First-principles data

| compound | space group | theory | formation energy per atom [eV atom⁻¹] |
|---|---|---|---|
| KHf2N3 | Cmcm | r²SCAN | -1.46 |
| Sc₇Rh₃ | P6₃mc, hexagonal | r²SCAN | -0.64 |
| Zr₃Ni₂Rh₂As₄ | Pm, monoclinic | r²SCAN | -0.91 |
| Rb₄AcU₃Te₈ | R-3m, rhombohedral | r²SCAN+rVV10 | -1.37 |